- 2H-molybdenum disulfide, C_S–H_i, 2H polytype, at the measured lattice, charge -1, atom: Mo with 1 C at 2.11 Å and 5 S at 2.40 to 2.41 Å, 2.1 Å from the defect: HSE06 ΔSCF on r2SCAN geometries (remark: such values missed their lab check, which had only other elements) Mo 3d core-level binding energy shift from the defect-free crystal -0.67 eV